HISS+SOC predicts that a sheet of HfSSe in Cm (1 layer) has an electron affinity of 4.85 eV.
GGA-PBEsol gives the (100) face of Pb3O4 (lead(II,IV) oxide) in No. 55 (6.8 Å thick layer) an electron affinity of 4.55 eV.
GAM gives BeZn4S5(11-20) in No. 160 (3.7 Å thick layer) an electron affinity of 3.03 eV.
optB86b-vdW gives an As-on-Se substitution in a sheet of Th2S2SeH2 (site fraction 1/4) an electron affinity of 6.87 eV.
GGA-PBEsol predicts that KInTe2(100) in No. 140 (17.1 Å thick layer) has an electron affinity of 4.13 eV.
HSE predicts that Sc4BBrCl4(010) in No. 12 (7.1 Å thick layer) (remark: doubtful) has an electron affinity of 2.36 eV.
DFT-LDA gives a sheet of YClBr2 in C2/m (1 layer) an electron affinity of 3.89 eV.
MS1 gives Mg2Pb2Se3Te(010) in No. 1 (8.3 Å thick layer) an electron affinity of 3.34 eV.